Calculated properties

1. zinc-blende Si$_{0.5}$Ge$_{0.5}$, manganese interstitial defect, an ordered alloy, charge +2, spin 5/2, about Td symmetry, nucleus: Si with 4 Ge at 2.40 to 2.47 Å and 1 Mn at 2.51 Å, 2.51 Å from the atom with the most spin, mean of 4 alike: PBEsol on HSE06 geometries N↑ − N↓ in the atom's Voronoi cell 0.074 electrons
2. anatase (TiO$_{2}$), chromium incorporated on the titanium sublattice, charge 0, spin 1, about C2v symmetry, nucleus: Ti with 6 O at 1.94 to 1.98 Å, 3.75 Å from the atom with the most spin, mean of 2 alike: DD-PBE0 on HSE06 geometries N↑ − N↓ in the atom's Voronoi cell 0.004 electrons
3. alpha-quartz SiO2 (P3221), C on O's site next to interstitial K, charge +1, spin 1, about C1 symmetry, nucleus: Si with 3 O at 1.59 to 1.63 Å and 1 C at 1.82 Å, 1.82 Å from the atom with the most spin: HSE06 hybrid DFT N↑ − N↓ in the atom's Voronoi cell 0.035 electrons, l = 0 projected spin population in the atom's PAW sphere -0.007 electrons, N$_{p}$↑ − N$_{p}$↓ in the atom's PAW sphere -0.006 electrons, d-projected spin magnetization within the atom's PAW sphere 0.016 electrons
4. tetragonal SrTiO$_{3}$, gold incorporated on the titanium sublattice, charge 0, spin 1/2, about C1 symmetry, nucleus: Au with 6 O at 1.98 to 2.15 Å, part of the defect and with the most spin: r2SCAN on HSE06 geometries (remark: this charge is never the stable one; some of the distortion may be the host's own) N↑ − N↓ in the atom's Voronoi cell 0.411 electrons
5. ordered Hf$_{0.5}$Zr$_{0.5}$O$_{2}$ (Pc, no. 7), silicon incorporated on the hafnium sublattice complexed with tungsten incorporated on the hafnium sublattice, polar orthorhombic phase, Hf and Zr in alternate (001) planes, charge 0, spin 1, about C1 symmetry, nucleus: Si with 4 O at 1.65 to 1.70 Å, part of the defect, 4.15 Å from the atom with the most spin: DD-PBE0 on HSE06 geometries N↑ − N↓ in the atom's Voronoi cell 0.002 electrons
6. 4H-SiC (P6$_{3}$mc, no. 186), gallium incorporated on the silicon sublattice complexed with a carbon vacancy defect, 4H polytype, charge 0, spin 1/2, on the hexagonal site of Si and the quasi-cubic site of C, about Cs symmetry, nucleus: C with 4 Si at 1.87 to 1.89 Å, 4.88 Å from the atom with the most spin, mean of 2 alike: r2SCAN on HSE06 geometries N↑ − N↓ in the atom's Voronoi cell 0.032 electrons
7. Si, platinum on a lattice site complexed with tellurium on a lattice site, charge +1, spin 1/2, about Cs symmetry, nucleus: Si with 4 Si at 2.35 to 2.37 Å, 3.88 Å from the atom with the most spin, mean of 2 alike: r2SCAN on HSE06 geometries N↑ − N↓ in the atom's Voronoi cell 0.042 electrons
8. sapphire (Al$_{2}$O$_{3}$), nitrogen incorporated on the oxygen sublattice complexed with yttrium incorporated on the aluminum sublattice, charge 0, spin 1/2, about C1 symmetry, nucleus: Al with 5 O at 1.83 to 1.99 Å and 1 N at 1.92 Å, 1.92 Å from the atom with the most spin: HSE06 hybrid DFT N↑ − N↓ in the atom's Voronoi cell 0.001 electrons, l = 0 projected spin population in the atom's PAW sphere -0.003 electrons, N$_{p}$↑ − N$_{p}$↓ in the atom's PAW sphere -0.003 electrons, d-projected spin magnetization within the atom's PAW sphere 0.002 electrons
9. monoclinic ZrO2 (P21/c), C on O's site next to Si on Zr's site, charge +3, spin 1/2, on the O site with 3 Zr at a mean 2.09 Å, about C1 symmetry, nucleus: Si with 4 O at 1.71 to 1.84 Å and 1 C at 1.85 Å, part of the defect, 1.85 Å from the atom with the most spin: r2SCAN on HSE06 geometries N↑ − N↓ in the atom's Voronoi cell 0.021 electrons
10. bixbyite Y$_{2}$O$_{3}$, cobalt incorporated on the yttrium sublattice, charge +2, spin 3, on the Y site with 6 O at a mean 2.28 Å, about C1 symmetry, nucleus: Y with 6 O at 2.20 to 2.45 Å, 3.81 Å from the atom with the most spin: PBEsol on HSE06 geometries (remark: a lower, rearranged state exists) N↑ − N↓ in the atom's Voronoi cell -0.003 electrons
11. rutile SnO2 (P42/mnm), N on O's site next to Zn on Sn's site, charge -2, spin 1/2, about C2v symmetry, nucleus: Sn with 5 O at 2.07 to 2.10 Å and 1 N at 2.08 Å, 2.08 Å from the atom with the most spin, mean of 2 alike: HSE06 hybrid DFT N↑ − N↓ in the atom's Voronoi cell -0.004 electrons, l = 0 projected spin population in the atom's PAW sphere -0.011 electrons, N$_{p}$↑ − N$_{p}$↓ in the atom's PAW sphere -0.008 electrons, d-projected spin magnetization within the atom's PAW sphere 0.005 electrons, N$_{f}$↑ − N$_{f}$↓ in the atom's PAW sphere 0.005 electrons
12. HfSiO$_{4}$ (I4$_{1}$/amd, no. 141), titanium incorporated on the hafnium sublattice, charge -1, spin 1/2, about D2d symmetry, nucleus: Ti with 8 O at 2.12 to 2.27 Å, part of the defect and with the most spin: PBEsol on HSE06 geometries N↑ − N↓ in the atom's Voronoi cell 0.894 electrons